At the ωB97X-D3(BJ) level, the product complex of the gas-phase protolysis Cu(P(CH3)3)Cp + HCl → Cu(P(CH3)3)Cl + CpH (singlet) shows an entropy change from the isolated reactants at 298 K and 1 bar of -138.2 J/(mol K) and a sum of Hirshfeld charges on the atoms of the first reactant of 0.42 e.
At the ωB97X-D3(BJ) level, the reactant complex of the gas-phase abstraction Nb((CH3)3CN)(N(CH3)2)3 + OH → Nb((CH3)3CN)(CH3NCH2)(N(CH3)2)2 + H2O (in the doublet electronic state) shows an entropy change from the isolated reactants at 298 K and 1 bar of -132.9 J/(mol K), a r_Nb–O (extra reactant–reactant bond) of 1.99 Å, a Mayer bond order (MBO) of the additional Nb–O bond linking the reactants of 0.92, a sum of Hirshfeld charges on the atoms of the first reactant of 0.27 e and a net unpaired spin population on the atoms from the first reactant of 1.00.
At the ωB97X-D3(BJ) level, the association complex formed by CuI and AlH(CH3)2 in the gas phase before they exchange ligands to yield CuH and Al(CH3)2I (spin-zero state) shows an entropy change from the isolated reactants at 298 K and 1 bar of -154.5 J/(mol K), a r_Cu–Al (extra reactant–reactant bond) of 2.37 Å, a Mayer bond order (MBO) of the additional Cu–Al bond linking the reactants of 0.31, a r_Cu–C (extra reactant–reactant bond) of 2.01 Å, a Mayer bond order (MBO) of the additional Cu–C bond linking the reactants of 0.64 and a sum of Hirshfeld charges on the atoms of the first reactant of 0.18 e.
At the ωB97X-D3(BJ) level, the reactant complex of the gas-phase ligand exchange Rh(Me-amd)(CO)2 + Al(CH3)3 → Rh(CH3)(CO)2 + Al(Me-amd)(CH3)2 (singlet; Me-amd: N,N'-dimethylacetamidinate) shows an entropy change from the isolated reactants at 298 K and 1 bar of -197.1 J/(mol K) and a sum of Hirshfeld charges on the atoms of the first reactant of 0.37 e.
According to ωB97X-D3(BJ), the association complex formed by NiCl2 and SiH2Cl2 in the gas phase before they exchange ligands to yield NiHCl and SiHCl3 (2S+1 = 3) has an entropy change from the isolated reactants at 298 K and 1 bar of -133.2 J/(mol K), a r_Ni–Cl (extra reactant–reactant bond) of 2.39 Å, a Mayer bond order (MBO) of the additional Ni–Cl bond linking the reactants of 0.41, a sum of Hirshfeld charges on the atoms of the first reactant of -0.16 e and a net unpaired spin population on the atoms from the first reactant of 1.94.
According to ωB97X-D3(BJ), the product complex of the gas-phase ligand exchange MoCl5 + Al(N(CH3)2)3 → Mo(N(CH3)2)Cl4 + Al(N(CH3)2)2Cl (doublet) has an entropy change from the isolated reactants at 298 K and 1 bar of -232.2 J/(mol K), a r_Mo–N (extra reactant–reactant bond) of 2.19 Å, a Mayer bond order (MBO) of the additional Mo–N bond linking the reactants of 0.62, a sum of Hirshfeld charges on the atoms of the first reactant of -0.07 e and a net unpaired spin population on the atoms from the first reactant of 0.98.
At the ωB97X-D3(BJ) level, the product complex of the gas-phase protolysis Pt(NH2)F5 + NH3 → Pt(NH2)2F4 + HF (triplet) shows an entropy change from the isolated reactants at 298 K and 1 bar of -133.8 J/(mol K), a r_F–H (extra reactant–reactant bond) of 1.46 Å, a Mayer bond order (MBO) of the additional F–H bond linking the reactants of 0.18, a sum of Hirshfeld charges on the atoms of the first reactant of -0.39 e and a net unpaired spin population on the atoms from the first reactant of 1.17.
According to ωB97X-D3(BJ), the association complex formed by ScBr3 and SiF4 in the gas phase before they exchange ligands to yield ScBr2F and SiBrF3 (spin-zero state) has an entropy change from the isolated reactants at 298 K and 1 bar of -137.8 J/(mol K) and a sum of Hirshfeld charges on the atoms of the first reactant of -0.19 e.
According to ωB97X-D3(BJ), an intermediate of the gas-phase reaction Mo(N(CH3)2)4 + cyclo[NHSiH2NHSiH2] → Mo(NHSiH2NHSiH2N(CH3)2)(N(CH3)2)3 (singlet, whose only reacting bonds are the old Mo-N and the old Si-N and the new Si-N, off the path; second reactant: a molecular model of a silazane ring of two Si; surface modeled: silicon nitride) (remark: a structure keeps a stray imaginary mode) has an entropy change from the isolated reactants at 298 K and 1 bar of -213.2 J/(mol K).
At the ωB97X-D3(BJ) level, an intermediate of the gas-phase protolysis Ru(CH2CHCH2)2(cod) + HCl → Ru(CH2CHCH2)(cod)Cl + CH3CHCH2 (singlet, whose only reacting bonds are the old Ru-C and the new H-C; cod: 1,5-cyclooctadiene) shows an entropy change from the isolated reactants at 298 K and 1 bar of -133.1 J/(mol K), a r_Ru–H (extra reactant–reactant bond) of 1.92 Å, a Mayer bond order (MBO) of the additional Ru–H bond linking the reactants of 0.21 and a sum of Hirshfeld charges on the atoms of the first reactant of 0.55 e.
According to ωB97X-D3(BJ), the product complex of the gas-phase ligand exchange Ta((CH3)3CN)(N(CH3)2)3 + AlH(CH3)2 → TaH((CH3)3CN)(N(CH3)2)2 + Al(N(CH3)2)(CH3)2 (spin-zero state) has an entropy change from the isolated reactants at 298 K and 1 bar of -223.7 J/(mol K), a r_N–Al (extra reactant–reactant bond) of 1.94 Å, a Mayer bond order (MBO) of the additional N–Al bond linking the reactants of 0.58 and a sum of Hirshfeld charges on the atoms of the first reactant of 0.18 e.
At the ωB97X-D3(BJ) level, an intermediate of the gas-phase abstraction Ti(N(CH3)2)2Cl2 + H → Ti(N(CH3)2)2Cl + HCl (doublet, with both the old and the new bonds, off the path) shows an entropy change from the isolated reactants at 298 K and 1 bar of -86.3 J/(mol K), a r_Cl–H (extra reactant–reactant bond) of 1.89 Å, a Mayer bond order (MBO) of the additional Cl–H bond linking the reactants of 0.21, a sum of Hirshfeld charges on the atoms of the first reactant of -0.11 e and a net unpaired spin population on the atoms from the first reactant of 0.99.
According to ωB97X-D3(BJ), the post-reaction adduct of the vapor-phase protonolysis Ti(CH3CH(CH3)O)4 + HCl → Ti(CH3CH(CH3)O)3Cl + CH3CH(CH3)OH (spin-zero state) has an entropy change from the isolated reactants at 298 K and 1 bar of -149.5 J/(mol K) and a sum of Hirshfeld charges on the atoms of the first reactant of 0.10 e.
According to ωB97X-D3(BJ), the product complex of the gas-phase protolysis Al(CH3CH(CH3)O)(CH3)2 + CH3CH2OH → Al(CH3CH2O)(CH3)2 + CH3CH(CH3)OH (spin-zero state) has an entropy change from the isolated reactants at 298 K and 1 bar of -188.3 J/(mol K) and a sum of Hirshfeld charges on the atoms of the first reactant of 0.10 e.
At the ωB97X-D3(BJ) level, the product complex of the gas-phase protolysis Ru(MeCp)2 + HCl → Ru(MeCp)Cl + MeCpH (singlet; MeCpH: 1-methylcyclopentadiene) shows an entropy change from the isolated reactants at 298 K and 1 bar of -137.3 J/(mol K) and a sum of Hirshfeld charges on the atoms of the first reactant of 0.31 e.
According to ωB97X-D3(BJ), the reactant complex of the gas-phase reaction Hf(CH3O)(MeCp)2(CH3) + Si(O)(OSiH3)2 → Hf(OSi(OSiH3)2(cyclo[C(CH3)CHCHCHCH]))(CH3O)(MeCp)(CH3) (singlet; second reactant: a molecular model of a silanone, which is an Si=O; surface modeled: silica) has an entropy change from the isolated reactants at 298 K and 1 bar of -196.4 J/(mol K) and a sum of Hirshfeld charges on the atoms of the first reactant of 0.06 e.